Simulation summary

copper [Fm3̄m], substitutional-interstitial Co-H pair (Co on the Cu site), supercell with 108 lattice sites by r²SCAN (remark: not checked against measurements; a lower filling of the d orbitals may be missing; only an order of magnitude, with no vibrational entropy) => equilibrium log₁₀[c_pair/(c1 c2)] in dilute solution at 100 °C (c1 and c2 for unpaired atoms, all concentrations per host atom) 2.1, equilibrium log₁₀[c_pair/(c1 c2)] in dilute solution at 400 °C (c1 and c2 for unpaired atoms, all concentrations per host atom) 1.8